Calculated properties

formula & symmetry & case & theory & remark & formation energy [eV] \\
\hline
Mg3Cd3Se4Te2 & P1 & neutral Te vacancy (next to 2 Cd and 2 Mg), 24-atom cell, from the pure elements & PBEsol & - & 2.36 \\
NaInGe2O6 & C2/c & neutral O vacancy (3-fold site), 40-atom cell, from the pure elements & SevenNet-0+D3(BJ) (machine-learned potential) & - & 3.38 \\
Cs3GeF7 & P4/mbm & neutral Cs_i, relative to the pure elements, supercell of 44 atoms & PBEsol & - & 1.82 \\
ZnGaSnSb3 & Imm2 & neutral V_Sb (next to 2 Sn and 2 Zn), relative to the pure elements, supercell of 30 atoms & SevenNet-l3i5 (machine-learned potential) & - & 0.69 \\
Mg3Ir2RhSn3 & P-62m & neutral Rh_i, relative to the pure elements, supercell of 27 atoms & r2SCAN+SOC & doubtful: it includes the strain energy of another functional's geometry & 1.67 \\
Hf2TiTe6 & - & neutral Ti-on-Te antisite (next to 3 Hf) in a sheet, 27-atom cell, from the pure elements & r2SCAN+SOC & doubtful: it includes the strain energy of another functional's geometry & 4.04 \\
Cd4Zn4Se7Te & Pmm2 & neutral Zn vacancy (site 1 of 4), 32-atom cell, from the pure elements & r2SCAN & - & 3.50 \\
Mn2CrGeS6 & R3 & neutral Cu_i, relative to the pure elements, supercell of 30 atoms & PBEsol & - & 0.76 \\